Task: estimate the r2SCAN on r2SCAN+rVV10 geometries result for a Ru atom (in C14H18Ru; bonded to H and 6 C, and to 3 Ru of the surface) of reacted Ru(EtCp)2 (rearranged) on bare Ru(0001) slab (surface coverage 0.99 nm⁻²) (remark: other products may be lower).
Answer: Bader charge of Ru (ground state) 0.49 e, Bader charge of Ru (with the core hole, counting its charge) 0.15 e and adsorbate's gain of Bader electrons with the core hole (which overstates the charge transfer) 1.04